Simulation summary

HSE06 on r2SCAN geometries gives an O atom (bonded to 2 Ga and 1 Zn; 2.65 Å from the defect) at an O vacancy (charge 0; the missing O was bonded to 2 Ga and 1 Zn; nearest metals Ga at 1.6 Å, Ga at 1.7 Å, Zn at 2.6 Å, Ga at 3.3 Å and Zn at 3.5 Å) in a-InGaZnO4 (low density, 5.24 g/cc) (remark: such values missed their lab check; a learned potential made the glass; the sign means little, as η is near 1) a C_Q (e²qQ/h) of ¹⁷O of -4.54 MHz.

LAK on r2SCAN geometries gives an O atom (bonded to 1 In, 1 Ga and 1 Zn; 3.45 Å from the defect) at interstitial H (charge -1; as a hydroxyl; nearest metals Zn at 2.5 Å, Zn at 2.6 Å, In at 2.7 Å, In at 2.8 Å and Zn at 2.9 Å) in amorphous In-Ga-Zn oxide (In:Ga:Zn = 1:1:4) (remark: such values missed their lab check; a learned potential made the glass; it may ionize in a larger cell; metals trap two of the electrons, and in HSE06 such forms are almost never as stable as charge +1) a C_Q (e²qQ/h) of ¹⁷O of -3.77 MHz.

HSE06 on r2SCAN geometries predicts that an O atom (bonded to 3 In and 1 Ga; 3.48 Å from the defect) at an O vacancy holding one H (charge -1; as H on metal; the missing O was bonded to 3 In and 1 Ga; nearest metals Ga at 1.4 Å, In at 2.0 Å, In at 2.5 Å, In at 3.6 Å and Ga at 3.9 Å) in In-Ga-Zn oxide (amorphous, 3:1:1 metal atomic ratio) (remark: such values missed their lab check; a learned potential made the glass; metals trap two of the electrons, and in HSE06 such forms are almost never as stable as charge +1) has a C_Q (e²qQ/h) of ¹⁷O of 2.00 MHz.

r²SCAN predicts that an O atom (bonded to 3 In; 3.98 Å from the defect) at an O vacancy holding one H (charge +1; as H on metal; the missing O was bonded to 1 In, 1 Ga and 1 Zn; nearest metals Ga at 1.7 Å, Zn at 2.1 Å, In at 2.1 Å, In at 3.6 Å and In at 3.8 Å) in In-Ga-Zn oxide (amorphous, 2:1:1 metal atomic ratio) (remark: such values missed their lab check; a learned potential made the glass) has a C_Q (e²qQ/h) of ¹⁷O of 5.70 MHz and an asymmetry parameter η of the electric field gradient tensor of 0.09.

HSE06 on r2SCAN geometries predicts that an O atom (bonded to 3 Ga and 1 Zn at 1.86 to 2.08 Å) in amorphous Ga-Zn oxide (Ga:Zn = 5:1) (defect-free, quenched sample 2) (remark: such values missed their lab check; a learned potential made the glass) has a C_Q (e²qQ/h) of ¹⁷O of -1.38 MHz.

r²SCAN predicts that an O atom (bonded to 1 In, 1 Ga and 1 Zn at 1.83 to 2.07 Å) in In-Ga-Zn oxide (amorphous, 3:1:2 metal atomic ratio) (non-defective cell, melt-quench realization 1) (remark: such values missed their lab check; a learned potential made the glass) has a C_Q (e²qQ/h) of ¹⁷O of 4.94 MHz and an asymmetry parameter η of the electric field gradient tensor of 0.53.

r²SCAN predicts that an O atom (bonded to 1 In and 3 Zn at 1.96 to 2.34 Å) in In-Ga-Zn oxide (amorphous, 5:1:6 metal atomic ratio) (non-defective cell, melt-quench realization 3) (remark: such values missed their lab check; a learned potential made the glass) has a C_Q (e²qQ/h) of ¹⁷O of -2.00 MHz and an asymmetry parameter η of the electric field gradient tensor of 0.65.

LAK on r2SCAN geometries gives an O atom (bonded to 2 Ga and 1 Zn at 1.82 to 2.00 Å) (the higher in coupling of 2 such) in In-Ga-Zn oxide (amorphous, 1:3:2 metal atomic ratio) (non-defective cell, melt-quench realization 1) (remark: such values missed their lab check; a learned potential made the glass) a C_Q (e²qQ/h) of ¹⁷O of 5.34 MHz.

r²SCAN predicts that an O atom (bonded to 3 In; 3.75 Å from the defect) at interstitial H (charge +1; as a hydroxyl; nearest metals In at 2.6 Å, Zn at 2.6 Å, In at 2.6 Å, In at 2.6 Å and In at 2.7 Å) in In-Ga-Zn oxide (amorphous, 5:1:3 metal atomic ratio) (remark: such values missed their lab check; a learned potential made the glass) has a C_Q (e²qQ/h) of ¹⁷O of 5.46 MHz and an asymmetry parameter η of the electric field gradient tensor of 0.07.

r²SCAN predicts that an O atom (bonded to 3 Ga; 2.69 Å from the defect) at an O vacancy (charge 0; the missing O was bonded to 3 Ga; nearest metals Ga at 1.5 Å, Ga at 1.8 Å, Ga at 2.1 Å, Ga at 3.2 Å and Ga at 3.5 Å) in amorphous oxide of In and Ga in the atomic ratio 1:5 (remark: such values missed their lab check; a learned potential made the glass) has a C_Q (e²qQ/h) of ¹⁷O of 5.03 MHz and an asymmetry parameter η of the electric field gradient tensor of 0.23.

r²SCAN gives an O atom (bonded to 4 In; 2.73 Å from the defect) at interstitial H (charge +1; as a hydroxyl; nearest metals In at 2.5 Å, In at 2.5 Å, In at 2.7 Å, In at 2.8 Å and In at 2.9 Å) in In2O3 with an amorphous structure (remark: such values missed their lab check; a learned potential made the glass) a C_Q (e²qQ/h) of ¹⁷O of -2.92 MHz and an asymmetry parameter η of the electric field gradient tensor of 0.54.

r2SCAN with semicore states predicts that an O atom (bonded to 3 Ga at 1.82 to 2.06 Å) in amorphous Ga-Zn oxide (Ga:Zn = 2:1) (defect-free, quenched sample 1) (remark: such values missed their lab check; a learned potential made the glass) has a C_Q (e²qQ/h) of ¹⁷O of 5.36 MHz.

r2SCAN with semicore states predicts that an O atom (bonded to 1 Ga and 3 Zn at 1.86 to 2.19 Å) in amorphous In-Ga-Zn oxide (In:Ga:Zn = 1:1:2) (defect-free, quenched sample 4) (remark: such values missed their lab check; a learned potential made the glass; the sign means little, as η is near 1) has a C_Q (e²qQ/h) of ¹⁷O of -2.98 MHz.

r²SCAN gives an O atom (bonded to 1 Ga and 2 Zn; 2.84 Å from the defect) at interstitial H (charge -1; as H on metal; nearest metals Zn at 1.6 Å, Zn at 1.7 Å, Zn at 2.9 Å, Ga at 3.0 Å and Zn at 3.2 Å) in amorphous oxide of Ga and Zn in the atomic ratio 1:2 (remark: such values missed their lab check; a learned potential made the glass; usually not the lowest form at this charge) a C_Q (e²qQ/h) of ¹⁷O of 4.57 MHz and an asymmetry parameter η of the electric field gradient tensor of 0.52.